Simulation summary

PBE+D3(BJ) predicts that a sheet of Zr2Se3S (Cm) (2 layers) has an energy of cleavage of 0.46 J/m^2.

GGA-PBEsol predicts that Zr substituting for Sc in Sc4Ir7Si6 (Im-3m) (1 in 8) has a ΔE_sub of 0.00 eV.

GGA-PBEsol gives the (100) surface of Fe4Co (C2/m) (10.5 Å film) (remark: doubtful) an electronic density of states near the Fermi level (within about 0.2 eV) of 1.881 states/eV per atom.

r2SCAN+rVV10 gives a sheet of r-BN (R3m) (3 layers) an energy of cleavage of 0.41 J/m^2.